First-principles data

a-InGaZnO<sub>4</sub> obtained at a quenching rate of 3 K ps⁻¹, In atom (bonded to 5 O at 2.10 to 2.25 Å), melt-quench model no. 6, without defects; HSE06 on r²SCAN geometries (remark: such values missed their lab check, which had only other elements; a learned potential made the glass); ¹¹⁵In quadrupolar coupling constant C_Q: -243 MHz